DFT results

| formula | case | method | remark | harmonic wavenumber [cm-1] |
|---|---|---|---|---|
| α-cristobalite SiO$_2$(101) surface with 4.9 single silanol groups per nm² | band of the Si-O stretch of OH bonded to Si (the lower in wavenumber of 2 such; one mode per cell) at the reacting site after the step O-SiMe3* + ZnEt2 → O-ZnEt* + SiMe3Et (earlier: SiMe3(NMe2) binds at O-H and loses NMe2 as HNMe2), 1.6 nm² cell | rev-vdW-DF2 | such values missed their lab check in r2SCAN+rVV10; the product may have lower forms | 869 |